low-density amorphous InGaZnO4 (5.24 g/cm³), Zn atom (bonded to 4 O; 3.95 Å from the defect) at an O vacancy holding two H (charge 0; as two H on metals; the missing O was bonded to 2 Ga and 2 Zn; nearest metals Ga at 1.8 Å, Zn at 2.1 Å, Ga at 2.7 Å, Zn at 2.7 Å and Zn at 3.6 Å)
functional: HSE06 on r2SCAN geometries
remark: such values missed their lab check; a learned potential made the glass; includes a lasting rearrangement of the glass
quadrupole coupling C_Q of ⁶⁷Zn: -24.3 MHz